- shorted Hf0.5Zr0.5O2-based FeCAP (Pca21 phase, (001) orientation) with CoSi2(001) electrodes terminated by silicon, 8 cation planes thick, ordered alloy, fluorite-type CoSi2 strained to fit the film, abrupt single-domain model, polarization counted from cubic fluorite, with 1 O removed for each outermost cation at its top interface, polarized away from the top interface: LDA on r2SCAN+rVV10 geometries (remark: not checked against measurements; the electrode is strained by up to 5.1%) out-of-plane E-field in the film (negative if depolarizing) 0.7 MV/cm
- shorted capacitor with tetragonal (P42/nmc) HfO2(100) meeting the terminal Ta plane of TaN(111) at both interfaces, thickness 8 cation planes, lattice fixed to that of the polar phase, pseudocubic notation, in-plane fourfold axis along the long axis of the polar phase, rocksalt TaN electrodes matched to the film, abrupt single-domain: TASK on r2SCAN+rVV10 geometries (remark: not checked against measurements; an electrode reconstructed) through-thickness electric field in the film (absolute value) 0.1 MV/cm
- a shorted capacitor of polar (Pca21) HfO2 (001) between RhAl(110) electrodes, 8 cation planes thick, CsCl-type RhAl strained to fit the film, abrupt single-domain model, polarization counted from cubic fluorite: r2SCAN+rVV10 (remark: not checked against measurements) out-of-plane E-field in the film (negative if depolarizing) 3.7 MV/cm
- shorted capacitor of wurtzite Al0.67Sc0.33N (0001) on Pt(111) and under W-ended WN(0001), 8 cation planes thick, ordered alloy with zigzag chains of the rarer cation, fcc Pt and NiAs-type WN strained to fit the film, abrupt single-domain model, polarized toward the top interface: PBEsol on r2SCAN+rVV10 geometries (remark: not checked against measurements) out-of-plane E-field in the film (negative if depolarizing) -1.7 MV/cm
- short-circuited stack of SrO-terminated SrRuO3(001) bottom electrode, tetragonal P4mm BaTiO3 (001) film and Al(001) top electrode, 17-cation-plane film with TiO2 terminations, cubic-perovskite SrRuO3 and fcc Al matched to the film in-plane lattice, sharp interfaces, single domain, P pointing toward the bottom interface after spontaneously switching from the opposite state: r2SCAN+rVV10 (remark: not checked against measurements; an electrode reconstructed; carriers spilled into the film in r2SCAN+rVV10, so barriers and fields reflect a pinned band edge, not the interface) out-of-plane E-field in the film (negative if depolarizing) 1.3 MV/cm
- (001)-oriented m-HfO2 (P21/c) between two iridium (110) electrodes shorted to each other, d = 8 cation planes, strain-clamped to the polar phase, the 2-fold a axis along the polar phase's long axis, fcc Ir coherently strained to it, sharp single-domain model: r2SCAN+rVV10 (remark: not checked against measurements) through-thickness electric field in the film (absolute value) 0.0 MV/cm
- short-circuited TaC(110)/Hf0.5Zr0.5O2(001)/TaC(110) capacitor with a ferroelectric Pca2_1 film, ordered alloy, 8 cation layers thick, TaC (NaCl structure) strained to the film's in-plane lattice, single-domain state, abrupt interfaces, polarization zero at cubic fluorite: LDA on r2SCAN+rVV10 geometries (remark: not checked against measurements) out-of-plane E-field in the film (negative if depolarizing) -6.3 MV/cm
- WZ Al0.86Sc0.14N(0001) between Mo-terminated MoN(0001) plates with no voltage across them, t = 8 cation layers, ordered zigzag chains of minority cations, MoN (NiAs type) strained to film, monodomain, abrupt interfaces: RPBE on r2SCAN+rVV10 geometries (remark: not checked against measurements) out-of-plane E-field in the film (negative if depolarizing) 3.3 MV/cm